Crystal	Space group	Case	Theory	Remark	Result
Tl2Cd3Te4	P-3m1	(02-21) surface	r2SCAN+rVV10	-	ionization energy 4.77 eV
KAuSe2	P4/mbm	(310) facet	r2SCAN+rVV10	may be polar	surface energy 0.43 J/m²
LaCo2AlO5	P1	-	r2SCAN+U	-	magnetic moment 0.00 μB per atom
MgAl2S4	P-4m2	no spin	r2SCAN+rVV10	-	formation energy -1.37 eV per atom
Cs2Ga6Ge3Te14	P-3m1	(10-11) facet	r2SCAN+rVV10	-	surface energy 0.42 J/m²
RhZrTe4	P6_3/mmc	-	r2SCAN+rVV10	-	magnetic moment 0.00 μB per atom
MnVO4	I4_1md	-	r2SCAN+U	-	magnetic moment 0.67 μB per atom
AuSiNS	Pca2_1	-	r2SCAN+rVV10	-	volume 15.4 Å³ per atom